DFT results

Q: What does Stillinger-Weber (force field) give for HgZnSSe (R3m, no. 160)?
A: The Hill-averaged shear modulus G_H is 25.46 GPa, the Young's modulus (Voigt–Reuss–Hill average) is 67.94 GPa, the C11 is 100.4 GPa, the C12 is 51.11 GPa, the C13 is 49.22 GPa and the C33 is 116.7 GPa.